At the DD-RSH-CAM level, Al-site Er (ErAl) in InAl3P4 (P-43m) (chemically ordered alloy) shows a dNN(Er–P) at q = 0 of 2.67 Å and a displacement of Er from the lattice site in charge state 0 of 0.03 Å.